{"compound": "α-cristobalite SiO₂(101) with a single-silanol density of 4.9 nm⁻²", "system": "band of the antisymmetric deformation of CH3 bonded to O (4 modes per cell) at the reacting site after the step O-Hf(OMe)3* → O-HfH(OMe)2* + H2C=O (earlier: Hf(OMe)4 monomer binds at O-H and loses OMe as MeOH), cell covering 1.6 square nanometres", "method": "DFT (PBEsol)", "remark": "not checked against measurements; another conformer than in r2SCAN+rVV10; the product may have lower forms", "infrared intensity per cell for polarization perpendicular to the surface [km/mol]": 5.5}